First-principles data

When CoNi3Si2 (P21/m) (+2.4% biaxial strain in the (001) plane) is calculated with PBE, the average DOS within approximately ±0.4 eV of the Fermi level is 0.536 states/eV per atom.